Simulation summary

crystal & space group & system & functional & remark & result \\
\hline
borosilicate glass with four B to 15 Si (modelled as Si30B8O72) & - & one He atom, at one cell's lowest site, centred 3.09 Å from the nearest atom of the undisturbed glass, closest contact He to O 3.10 Å & PBE0-D3(BJ) on r²SCAN+rVV10 geometries & not checked against measurements; the glass is a bond-switching model & solution energy E$_{sol}$ (gas-phase reference, negative = bound) -0.05 eV \\
Mo$_{2}$C & Pbcn, No. 60 & iron at the molybdenum position & PBEsol on r²SCAN geometries & not checked against measurements & Fe impurity formation energy, referenced to bulk Fe and bulk Mo 0.93 eV \\
IrO2 & P42/mnm & Re on Ir's site, rich limits set by the pure elements or spontaneous vacancies, ignoring other compounds & RPBE on r²SCAN geometries & not checked against measurements & solution energy of Re under Ir-rich conditions, relative to bulk Re -1.75 eV; solution energy of Re under O-rich conditions, relative to bulk Re -3.58 eV \\
extra Tl atom in amorphous fluorosilicate glass (SiOF) with 7% F & - & q = +3, E$_{F}$ = E$_{g}$/2 above the VBM, average of the lowest-energy sites of all cells & PBEsol on r²SCAN geometries & not checked against measurements; the glass is a bond-switching model & solution energy relative to bulk Tl 9.46 eV; solution energy relative to a free thallium atom 7.08 eV \\
added Mo atom in a-ZrO$_{2}$ & - & q = +6, E$_{F}$ = E$_{g}$/2 above the VBM, average of the lowest-energy sites of all cells & r²SCAN & not checked against measurements; a learned potential made the glass & solution energy relative to bulk Mo 0.63 eV; solution energy relative to a free molybdenum atom -4.98 eV \\
NbB$_{2}$ & P6/mmm, No. 191 & interstitial tin & PBEsol on r²SCAN geometries & not checked against measurements; it pushes an atom of B off its site & solution energy of Sn relative to bulk Sn 12.94 eV \\
Ta$_{4}$N$_{3}$ & I4/mmm, No. 139 & silicon at the nitrogen position, rocksalt superstructure with ordered vacancies, minimum over the inequivalent sites & r²SCAN & not checked against measurements; the ideal crystal is unstable in this method & Si impurity formation energy, referenced to bulk Si and N$_{2}$ 5.66 eV \\
ZrC & Fm$\bar{3}$m, No. 225 & osmium at the zirconium position & RPBE on r²SCAN geometries & not checked against measurements & Os impurity formation energy, referenced to bulk Os and bulk Zr 4.18 eV \\
RuTi & Pm$\bar{3}$m, No. 221 & scandium at the titanium position, Δμ$_{i}$ ≤ 0 and vacancy E$_{f}$ ≥ 0 as the only bounds on the rich limits, no limits from other compounds & PBEsol on r²SCAN geometries & not checked against measurements & solution energy of Sc under Ru-rich conditions, relative to bulk Sc -1.23 eV; solution energy of Sc under Ti-rich conditions, relative to bulk Sc 0.28 eV \\
V$_{2}$AlC & P6$_{3}$/mmc, No. 194 & interstitial lithium & RPBE on r²SCAN geometries & not checked against measurements & solution energy of Li relative to bulk Li 2.60 eV \\
Ni$_{3}$Si & Pm$\bar{3}$m, No. 221 & hafnium at the nickel position & RPBE on r²SCAN geometries & not checked against measurements & Hf impurity formation energy, referenced to bulk Hf and bulk Ni 0.59 eV \\
Ti$_{3}$SiC$_{2}$ & P6$_{3}$/mmc, No. 194 & O bound to the Ti vacancy, Ti vacancy plus O, lowest of the inequivalent sites, 3 Ti in the first shell, one Si atom hopped from its own site onto an Ti site, vacancy formation energy included, O reference H$_{2}$O minus released H$_{2}$, removed Ti relative to pure Ti & PBEsol on rescaled r²SCAN geometries & not checked against measurements & solution energy without ZPE correction 3.74 eV; solution energy including r2SCAN zero-point energy 3.53 eV \\
ScAl & Pm$\bar{3}$m, No. 221 & potassium at the aluminum position, Δμ$_{i}$ ≤ 0 and vacancy E$_{f}$ ≥ 0 as the only bounds on the rich limits, no limits from other compounds & optB86b-vdW on r²SCAN geometries & not checked against measurements & solution energy of K under Sc-rich conditions, relative to bulk K 3.23 eV; solution energy of K under Al-rich conditions, relative to bulk K 4.18 eV \\
a-SiO_x with x = 1.5 (simulation cell: Si$_{44}$O$_{66}$) & - & one NH3 molecule, guest in the most stable position of one cell, its centre 2.2 Å from the nearest atom of the empty glass, nearest guest–host pair N–Si at 1.96 Å & rev-vdW-DF2 on r²SCAN+rVV10 geometries & not checked against measurements; the glass is a bond-switching model & solution energy E$_{sol}$ (gas-phase reference, negative = bound) -0.71 eV \\
added Sb atom in a-La$_{2}$O$_{3}$ & - & q = +3, E$_{F}$ = E$_{g}$/2 above the VBM, average of the lowest-energy sites of all cells & DD-PBE0 on r²SCAN geometries & not checked against measurements; a learned potential made the glass; the glass settled further in some cells; this method may prefer other sites & solution energy relative to a free antimony atom -3.53 eV \\
TaN & P$\bar{6}$m2, No. 187 & gold at the nitrogen position & RPBE on r²SCAN geometries & not checked against measurements; may not be converged with the cell's size & Au impurity formation energy, referenced to bulk Au and N$_{2}$ 10.90 eV \\
Ni$_{2}$Al$_{3}$ & P$\bar{3}$m1, No. 164 & silicon at the nickel position, Δμ$_{i}$ ≤ 0 and vacancy E$_{f}$ ≥ 0 as the only bounds on the rich limits, no limits from other compounds & PBEsol on r²SCAN geometries & not checked against measurements & solution energy of Si under Ni-rich conditions, relative to bulk Si 1.63 eV; solution energy of Si under Al-rich conditions, relative to bulk Si 0.08 eV \\
GeSe glass & - & one He atom, guest in the most stable position of one cell, its centre 2.75 Å from the nearest atom of the empty glass, nearest guest–host pair He–Se at 2.82 Å & r²SCAN+rVV10 & not checked against measurements; a learned potential made the glass & solution energy E$_{sol}$ (gas-phase reference, negative = bound) 0.19 eV; zero-point correction to the dissolution energy 0.04 eV \\
NbN & P-6m2 & Ga on Nb's site, rich limits set by the pure elements or spontaneous vacancies, ignoring other compounds & optB86b-vdW on r²SCAN geometries & not checked against measurements & solution energy of Ga under Nb-rich conditions, relative to bulk Ga 4.08 eV; solution energy of Ga under N-rich conditions, relative to bulk Ga 1.41 eV \\
added Ni atom in a-Zn$_{2}$SiO$_{4}$ & - & q = +3, E$_{F}$ = E$_{g}$/2 above the VBM, average of the lowest-energy sites of all cells & HSE06 on r²SCAN geometries & not checked against measurements; a learned potential made the glass & solution energy relative to a free nickel atom -3.02 eV \\
TaC & Fm$\bar{3}$m, No. 225 & S bound to the Ta vacancy, S in V_Ta (5 Ta, 6 C nearby), displaced host C, solution energy with vacancy formation, μ_S from S$_{2}$(g), μ_Ta = elemental Ta & PBEsol on rescaled r²SCAN geometries & not checked against measurements & solution energy without ZPE correction 5.30 eV; solution energy including r2SCAN zero-point energy 5.35 eV \\
an extra Rh atom in amorphous ZrO2 & - & charge -1, Fermi level at mid-gap, mean over cells' lowest sites & DD-PBE0 on r²SCAN geometries & not checked against measurements; a learned potential made the glass & solution energy relative to a free rhodium atom -1.31 eV \\
TiSi$_{2}$ & Fddd, No. 70 & chromium at the titanium position, Δμ$_{i}$ ≤ 0 and vacancy E$_{f}$ ≥ 0 as the only bounds on the rich limits, no limits from other compounds & RPBE on r²SCAN geometries & not checked against measurements & solution energy of Cr under Ti-rich conditions, relative to bulk Cr 0.93 eV; solution energy of Cr under Si-rich conditions, relative to bulk Cr -0.62 eV \\
added V atom in a-Mo$_{2}$C & - & relaxed from the largest voids, site-averaged & r²SCAN & not checked against measurements; a learned potential made the glass & solution energy relative to bulk V 0.05 eV \\